First-principles data

| crystal | system | functional | remark | result |
|---|---|---|---|---|
| one C atom on free-standing graphene with a four-atom hole (one C and its three neighbours) | - | RPBE-D3(0) on r2SCAN+rVV10 geometries | barely checked against measurements | binding energy (at its deepest site, against the free atom, positive if bound) 7.60 eV; energy relative to an adatom on the pristine sheet (at its deepest site) -6.46 eV |
| gaseous Ir(O2CH)2 | name: bis(formato)iridium | binary-encounter-Bethe (BEB) theory on G0W0 levels//ωB97X-D3(BJ) | not checked against measurements | peak total electron-impact ionization cross section 16.9 Å²; electron energy at the peak of the ionization cross section 86 eV |
| CH3CH(CH3)OH* → CH3CH(CH3)O* + H* on Cp-precovered Ir(111) (1.9 Cp/nm²) | in-plane cell area 1.61 nm² | harmonic transition-state theory on RPBE//rev-vdW-DF2 | the layer has a lower arrangement that the search missed; any barrier to entering the layer is left out; may be too fast, as any rise to the separated fragments isn't counted | log10 of the reaction probability per collision from the gas (300 °C, if the layer doesn't block it) -12.2 |
| 4H-carborundum | magnesium–boron defect pair (Mg(Si)–B(C)), 4H polytype, Si(h) and C(k) sites, q = 0, S = 1/2, ~C1 | HSE | this charge is never the stable one | net spin on all the B atoms 0.01 electrons; net spin on all the C atoms 0.92 electrons; net spin on all the Mg atoms 0.04 electrons; net spin on all the Si atoms 0.03 electrons |